{"compound": "MgGa2GeN4", "space_group": "I-42m", "system": "-1% uniaxial strain along [001]", "method": "GGA-PBEsol", "min. optical phonon freq. at Γ (imag. as negative) [1/cm]": 202.1}
{"compound": "CoAl", "space_group": "P213, No. 198", "method": "SevenNet-l3i5 (machine-learned potential)", "min. optical phonon freq. at Γ (imag. as negative) [1/cm]": 154.3}
{"compound": "HfZr2C3", "space_group": "P3m1, No. 156", "system": "ε_biax = +0.8% in the (0001) plane", "method": "GGA-PBEsol", "min. optical phonon freq. at Γ (imag. as negative) [1/cm]": 75.56}
{"compound": "Al2NP", "space_group": "R3m, No. 160", "method": "r²SCAN", "min. optical phonon freq. at Γ (imag. as negative) [1/cm]": 86.98}